Cl-passivated Si(111) (one Cl per top-layer Si) after substitution of F for Cl at 5.2 nm⁻², recoil ejection of SiF from the surface, kick along the outward normal to the group SiF as a whole, which has 3 Si-Si bonds to the surface and whose Si lies 2.06 Å below the highest atom, 1.15 nm² cell at 0 K, one trajectory after a recoil of 7.684 eV by r2SCAN molecular dynamics -> local moment μ(SiF) (within atomic spheres, t = 9.41 fs) 0.00 μ_B, local moment μ(SiF) (within atomic spheres, t = 19.96 fs) 0.00 μ_B, local moment μ(SiF) (within atomic spheres, t = 33.5 fs) 0.20 μ_B, local moment μ(SiF) (within atomic spheres, t = 49.78 fs) 0.08 μ_B, local moment μ(SiF) (within atomic spheres, t = 67.86 fs) 0.09 μ_B, local moment μ(SiF) (within atomic spheres, t = 90.69 fs) 0.13 μ_B